Simulation summary

BaThN$_{2}$ [#194] by r2SCANh -> calculated E$_{gap}$ 1.23 eV
V6Ge2Si [P-62m] by DFT-r2SCAN -> calculated E$_{gap}$ 0.00 eV